Computed values

Compound, Case, Functional, Remark, Shortest bond length W-W [Å], Longest bond length W-W [Å], Bond length W-O (to the adsorbate) [Å], Bond length W-C (to the adsorbate) [Å]
uncovered (110) face of tungsten, "surface W atom (bonded to 10 W, and to O and C of the adsorbate; 0.1 Å above the adsorbate-free surface's top heavy atom; one of 3 alike) beside intact adsorbed W(CO)6, surface coverage 0.88 nm⁻²", r2SCAN+rVV10, "partly dissociated, with a bond stretched by over 18%; at best metastable, as a reacted form is lower", 2.68, 3.34, 2.10, 2.29